Computed values

r²SCAN run on a-In–Ga–Zn–O with cation ratio In:Ga:Zn = 1:4:1, O atom (of those within 4 Å) whose 1s level changes most at interstitial H (charge -1) (remark: such values missed their lab check; a learned potential made the glass; some sites include a lasting rearrangement of the glass; most sites probably have a lower form) finished: mean magnitude of the ¹⁷O quadrupolar coupling constant C_Q over the 3 sites coordinated by 2 In and 1 Ga = 5.43 MHz, mean magnitude of the ¹⁷O quadrupolar coupling constant C_Q over the 4 sites coordinated by 1 In and 2 Ga = 4.27 MHz, ¹⁷O quadrupole coupling constant magnitude C_Q averaged over the 4 sites where the ¹⁷O bonds to 1 In, 2 Ga and 1 Zn = 2.71 MHz
r²SCAN run on non-crystalline In-Zn oxide of metal composition In:Zn = 1:1, O atom (of those within 4 Å) whose 1s level changes most at an O vacancy (charge +2) (remark: such values missed their lab check; a learned potential made the glass; some sites aren't minima in HSE06; some sites include a lasting rearrangement of the glass) finished: mean magnitude of the ¹⁷O quadrupolar coupling constant C_Q over the 8 sites coordinated by 3 In and 1 Zn = 2.41 MHz, mean magnitude of the ¹⁷O quadrupolar coupling constant C_Q over the 6 sites coordinated by 1 In and 3 Zn = 2.78 MHz